crystal  space group  theory  density of states within about 0.4 eV of the Fermi energy [states/eV per atom]  DOS spin polarization near E_F [%]  shear modulus (VRH average) [GPa]  VRH Young's modulus [GPa]  C11 [GPa]  C12 [GPa]
KLaMoO4  P4/nmm  PBEsol  0.467  36.94  43.78  114.4  203.8  52.66